DFT results

(201) monoclinic Bi2Mo5O18 surface in C2 | r2SCAN+rVV10 | semilocal IP: 8.05 eV | semilocal EA: 5.46 eV